## TlSnAsSe3 in P21/m
r2SCAN+rVV10 results
energy above the convex hull: 60 meV per atom
cohesive energy: 3.15 eV per atom
crystallographic density Dx: 6.69 g/cm^3
SOC-corrected formation energy: -0.289 eV per atom

## HgNpCl3 in P-1
r2SCAN+rVV10 results
energy above the convex hull: 161 meV per atom
cohesive energy: 3.78 eV per atom
crystallographic density Dx: 6.06 g/cm^3
SOC-corrected formation energy: -1.803 eV per atom